DFT results

| Compound | System | Method | Remark | E_vac − E_CBM(bulk) at the surface with the higher vacuum level [eV] | Depth of the bulk conduction band minimum below vacuum on the lower-vacuum-level side [eV] |
|---|---|---|---|---|---|
| vacuum-separated HfO2 (100) slab containing 6 cation planes and constructed from the antipolar orthorhombic structure (space group Pbca) | indices based on a 10.0 × 5.2 × 5.0 Å unit cell, -3% in-plane biaxial strain, no adsorbates | r2SCAN+rVV10 | not checked against measurements; it may have no barrier to the lower form; only metastable; the k-mesh can miss a band edge | 3.36 | 3.31 |